Computed values

reduced-density amorphous InGaZnO$_{4}$ (ρ = 4.75 g cm⁻³), O atom (neighbours Zn at 2.03 Å (which has 5 O), In at 2.04 Å (4 O), In at 2.13 Å (5 O); 2.52 Å from the defect) at an O vacancy (charge +2; the missing O was bonded to 3 In; nearest metals In at 2.2 Å, In at 2.3 Å, In at 2.6 Å, Ga at 3.3 Å and Zn at 3.7 Å), 1 eV broadening, energies calibrated against the measured ZnO peak by r2SCAN with half a core hole (remark: not checked against measurements; a learned potential made the glass; includes a lasting rearrangement of the glass) => O K-edge absorption cross section at the 1st of 4 peaks 0.77 Mb, X-ray absorption cross-section σ at the 2nd of 4 O K-edge peaks 0.94 Mb, absolute height of the 3rd of 4 oxygen K-edge absorption peaks 0.82 Mb, O K-edge XAS peak cross-section (peak 4 of 4) 0.61 Mb
amorphous ternary oxide containing gallium and zinc in a mole ratio of 2 to 1, O atom (neighbours Ga at 1.87 Å (which has 5 O), Zn at 1.87 Å (3 O), Zn at 1.93 Å (4 O)), quenched sample no. 2, free of defects, convolved with a 1 eV broadening function, energies calibrated on the observed peak of ZnO by r2SCAN with half a core hole (remark: not checked against measurements; a learned potential made the glass) => O K-edge absorption cross section at the 1st of 5 peaks 0.90 Mb, X-ray absorption cross-section σ at the 2nd of 5 O K-edge peaks 0.97 Mb, absolute height of the 3rd of 5 oxygen K-edge absorption peaks 0.76 Mb, O K-edge XAS peak cross-section (peak 4 of 5) 0.51 Mb, O K-edge XAS peak cross-section (peak 5 of 5) 0.51 Mb